DFT results

Crystal	Symmetry	System	Theory	Work function Φ [eV]	lab value
Zr3O	R-3c	(10-10) surface	DFT-PBEsol	3.14	-
Cu12Al3Si (copper aluminum silicide)	P4/mmm	(114) surface plane	DFT-r2SCAN	4.90	-
Hf2CuSi2 (hafnium copper silicide)	C2/m	(311) surface plane	DFT-r2SCAN	4.05	-
(010) intermetallic Sr3Ga8 surface	Immm	-	DFT-r2SCAN	3.59	-
(110) intermetallic PdGa2 surface	Fm-3m	-	DFT-r2SCAN	4.57	-
Nb3B2	P4/mbm	(111) surface	DFT-r2SCAN	4.35	Nb3B2 (P4/mbm): work function 3.37 eV (298 K)
(11-1) Ba3 Br1 O2 surface	P21/m	-	DFT-r2SCAN	1.97	-
Ca7Tl2AlO2 (calcium thallium aluminum oxide)	Cmmm	(110) surface plane	r2SCAN+rVV10	2.74	-